gaseous Ta(O)H⁺ (doublet, cation of: hydridooxotantalum) was studied in r2SCAN-D4//ωB97X-D3(BJ) (remark: a ground state's spin is unsure), where its relative electronic energy of the quartet state (doublet = 0) equals 0.29 eV. Within PBE0-D3(BJ)//ωB97X-D3(BJ), gaseous IrCl(NH2) (name: amidochloroiridium) (remark: a ground state's spin is unsure) is found to have a relative electronic energy of the quartet state (doublet = 0) of 0.03 eV. gaseous WF3Cl⁻ (doublet, anion of: chlorotrifluorotungsten) was studied in r2SCAN-D4//ωB97X-D3(BJ), where its relative electronic energy of the quartet state (doublet = 0) equals 0.07 eV. gaseous RuHCl3⁺ (doublet, rearranged, cation of: trichlorohydridoruthenium) was studied in PBE0-D3(BJ)//ωB97X-D3(BJ) (remark: a ground state's spin is unsure), where its relative electronic energy of the quartet state (doublet = 0) equals 0.01 eV. gaseous NiH(dmap)⁺ (doublet, cation of: (1-dimethylamino-2-propoxo)hydridonickel) was studied in r2SCAN-D4//ωB97X-D3(BJ), where its relative electronic energy of the quartet state (doublet = 0) equals 0.58 eV. Within PBE0-D3(BJ)//ωB97X-D3(BJ), gaseous RuClBr3⁺ (doublet, cation of: tribromochlororuthenium) is found to have a relative electronic energy of the quartet state (doublet = 0) of 0.21 eV. gaseous Fe(NO)2⁺ (doublet, cation of: dinitrosyliron) was studied in r2SCAN-D4//ωB97X-D3(BJ) (remark: the quartet is spin-contaminated, so the true gap may differ much), where its relative electronic energy of the quartet state (doublet = 0) equals 1.20 eV. Within PBE0-D3(BJ)//ωB97X-D3(BJ), gaseous Rh(CO)(NO)⁺ (doublet, cation of: carbonyl(nitrosyl)rhodium) is found to have a relative electronic energy of the quartet state (doublet = 0) of 0.74 eV. gaseous IrClBr3 (name: tribromochloroiridium) was studied in ωB97M-V//ωB97X-D3(BJ) (remark: a ground state's spin is unsure), where its relative electronic energy of the quartet state (doublet = 0) equals 0.09 eV. Within r2SCAN-D4//ωB97X-D3(BJ), gaseous Ru(Me-amd)(CO) (name: carbonyl(N,N'-dimethylacetamidinato)ruthenium) is found to have a relative electronic energy of the quartet state (doublet = 0) of 0.27 eV. Within B2GP-PLYP-D3(BJ)//ωB97X-D3(BJ), gaseous Ta(NH2)2 (name: diamidotantalum) is found to have a relative electronic energy of the quartet state (doublet = 0) of 0.32 eV. gaseous TaEtCl (name: chloro(ethyl)tantalum) was studied in ωB97M-V//ωB97X-D3(BJ) (remark: a ground state's spin is unsure), where its relative electronic energy of the quartet state (doublet = 0) equals 0.21 eV. gaseous RhF5⁻ (doublet, anion of: rhodium pentafluoride) was studied in ωB97M-V//ωB97X-D3(BJ), where its relative electronic energy of the quartet state (doublet = 0) equals 0.54 eV. Within B2GP-PLYP-D3(BJ)//ωB97X-D3(BJ), gaseous TiF(NH2)⁻ (doublet, anion of: amidofluorotitanium) (remark: spin-contaminated) is found to have a relative electronic energy of the quartet state (doublet = 0) of 0.36 eV. gaseous La(iPr-fmd)⁻ (doublet, anion of: (N,N'-diisopropylformamidinato)lanthanum) was studied in ωB97M-V//ωB97X-D3(BJ), where its relative electronic energy of the quartet state (doublet = 0) equals 0.60 eV. Within B2GP-PLYP-D3(BJ)//ωB97X-D3(BJ), gaseous Zr(NEtMe)2⁻ (doublet, anion of: bis(ethylmethylamido)zirconium) (remark: spin-contaminated) is found to have a relative electronic energy of the quartet state (doublet = 0) of 0.51 eV.